Calculated properties

At the PET-OMat-S (machine-learned potential) level, a neutral Mn vacancy defect in TiMnGaC (space group P-6m2, hexagonal) (32-atom cell, from the pure elements) shows a formation energy of 2.8 eV.
According to DFT-r2SCAN, Sn substituting for Mg in MgLa2CBi (space group P4/mmm) (1 in 6) has a lattice constant a of 5.349 Å, a lattice constant c of 4.482 Å, a mean distance from the doped site to its 2 nearest neighbours of 2.429 Å and a change in volume per atom of 0.587 %.